DFT results

Ta3WMo8 (space group Immm, No. 71) / EAM (force field) / G_VRH 108.5 GPa / polycrystalline Young's modulus (Hill) 284.6 GPa / VRH Poisson's ratio 0.312 / isotropic aggregate VP 5.572 km s⁻¹ / transverse acoustic velocity vT in polycrystalline form 2.912 km s⁻¹ / elastic Debye temperature θD 383.6 K
AgBSe2 (space group P-1), sheet, 2 layers / HSE06+D3 / electron affinity 3.8 eV
MgMnF4 (space group C2/c, No. 15) / PBEsol (remark: without LO-TO splitting) / highest optical phonon frequency at Γ 470 cm⁻¹
Cs2NbBr2I4 (space group C2/m, No. 12) / TASK / computed energy gap 0.0 eV